PBEsol run on HfAu3 [Pmmn], axes labelled so that a is shorter than b (remark: not checked against measurements) finished: electron-phonon coupling parameter = 0.335, electron–phonon transport coupling parameter λtr for current along a = 0.337, b-axis transport EPC constant = 0.376, transport EPC constant λtr (c axis) = 0.361, ω_log = 9.52 meV
RPBE run on Nb3B4 [Immm] (remark: not checked against measurements) finished: electron-phonon coupling parameter = 0.335, electron–phonon transport coupling parameter λtr for current along a = 0.329, b-axis transport EPC constant = 0.352, transport EPC constant λtr (c axis) = 0.352, ω_log = 34.6 meV